InGa4As5 [Imm2], (100) surface, 4.1 Å film | WC (remark: doubtful: it includes the strain energy of another functional's geometry) | E_surf: 0.54 J/m^2
CoNiAl2(100) [Pmma, orthorhombic], 8.1 Å thick film | WC (remark: doubtful: it includes the strain energy of another functional's geometry) | E_surf: 1.92 J/m^2
MoGeSi(110) [I4mm, tetragonal], 9.2 Å thick film | vdW-DF-C09 (remark: doubtful: it includes the strain energy of another functional's geometry) | E_surf: 2.38 J/m^2
Ti2Ga(10-10) [P6_3/mmc, hexagonal], 11.6 Å thick film | PET-MAD-S 1.6 (machine-learned potential) | E_surf: 2.28 J/m^2
vanadium metal (V) [Im-3m, cubic], (311) surface plane, 5.0 Å thick film | DFT-PBEsol (remark: doubtful: it includes the strain energy of another functional's geometry) | E_surf: 3.21 J/m^2; vs lab value: V (bcc, Im-3m): mean surface energy 2.5 J/m²
PdNiSi(010) [Amm2, orthorhombic], 5.6 Å thick film | DFT-PBEsol | E_surf: 1.76 J/m^2
AlTaN2O(010) [Cc, monoclinic], 12.2 Å thick film | DFT-PBE | E_surf: 1.53 J/m^2
NbW(100) [Cmmm, orthorhombic], 11.2 Å thick film | SevenNet-0 (machine-learned potential) | E_surf: 3.23 J/m^2
CaBe2Ge2-type LaNi2As2(100), 6.3 Å thick film | DFT-PBE (remark: doubtful: it includes the strain energy of another functional's geometry) | E_surf: 0.93 J/m^2
lutetium monosulfide (LuS) [P6_3/mmc, hexagonal], (10-10) surface plane, 9.4 Å thick film | MACE-MPA-0 (machine-learned potential) | E_surf: 0.84 J/m^2
MgTiNi2Bi2(11-20) [R3m, rhombohedral], 6.4 Å thick film | PW91 (remark: doubtful: it includes the strain energy of another functional's geometry) | E_surf: 0.99 J/m^2
TiMoAl6(010) [C2/m, monoclinic], 9.5 Å thick film | PET-OMAD-S (machine-learned potential) | E_surf: 1.87 J/m^2